When CO2 [Ima2] (-1% biaxial strain in the (010) plane) is calculated with PBEsol, the cell length a is 8.514 angstrom, the b lattice parameter is 6.478 angstrom, the c-axis lattice parameter is 3.996 angstrom, the volumetric mass density is 2.652 g/cc, the average nearest-neighbor distance is 1.382 angstrom and the distance from carbon to the closest atom in its first coordination shell is 1.373 angstrom. In the lab, unstrained CO2 (solid, Pa-3) shows a density of 1.56 g/cm³ (solid).
We ran PBE on rutile manganese difluoride [P42/mnm] and found that its theoretical minimum direct energy gap is 2.266 eV. Measurements on it find a band gap of 9.0 eV (rutile).
We ran MACE-MPA-0 (machine-learned potential) on Li2BiNbO6 [R-3] and found that its formation energy per atom is -1.97 eV per atom.
When cubic AlSb (aluminum antimonide) [F-43m] is calculated with r²SCAN, the theoretical minimum direct energy gap is 2.058 eV. As measured, AlSb (F-43m) has a smallest direct gap of 2.2 eV (Gamma-point gap).
When trigonal CdO2Zn [P3m1] ((0001) in-plane biaxial strain of -1.5%) is calculated with r²SCAN+rVV10, the theoretical minimum direct energy gap is 0.318 eV.
We ran PBE on rhombohedral Co4Fe2PbSi [R-3m] ((0001) in-plane biaxial strain of -1%) and found that its average volume per atom is 12.6 Å³ per atom.
We ran optB88-vdW on hexagonal molybdenum phosphide ((0001) in-plane biaxial strain of -2.4%) and found that its lowest zone-center optical phonon frequency (negative if imaginary) is 401.7 cm-1.
We ran HSE06+D4 on monoclinic AlGaIn2O6 [Cm] (under biaxial strain of +3% in the (001) plane, other dimensions fixed) and found that its theoretical bandgap energy is 2.68 eV.
We ran LDA on cubic CoCu [Fd-3m] and found that its magnetic moment is 0.73 μB/atom.
We ran PBE on tetragonal Al2Co [I4/mmm] and found that its formation energy per atom is -0.42 eV per atom.
When monoclinic Ge3Ni2Pt2Si [Pm] ((001) in-plane biaxial strain of +3%) is calculated with WC, the D(E) averaged from about 0.2 eV below to about 0.2 eV above EF is 0.305 states/eV per atom.
We ran PBE on a sheet of VSe2 (+0.5% biaxial strain in its plane) (remark: not the ground state) and found that its workfunction is 5.01 eV.
We ran AM05 on orthorhombic AuCd2Pb2Pt [F222] (remark: without LO-TO splitting) and found that its ω_max(Γ) is 172 cm-1.
When hexagonal MoS4V [P-6m2] (uniaxial [1-100] strain of -1%) is calculated with rev-vdW-DF2, the D(E) averaged from about 0.2 eV below to about 0.2 eV above EF is 0.350 states/eV per atom, the spin polarization ratio near the Fermi energy is -30.13 %, the maximum atom-resolved spin moment is 0.630 μB, the E(ε) − E(0) is 1.095 meV/atom and the uniaxial stress σ (positive in tension) is -1.889 GPa.
We ran MACE-MPA-0 (machine-learned potential) on monoclinic HfS8Ti2Zr [Pm] (remark: without LO-TO splitting) and found that its ω_max(Γ) is 325 cm-1.
When Ni2AgInSb [P3m1] is calculated with MACE-MPA-0 (machine-learned potential) (remark: without LO-TO splitting), the ω_max(Γ) is 194 cm-1.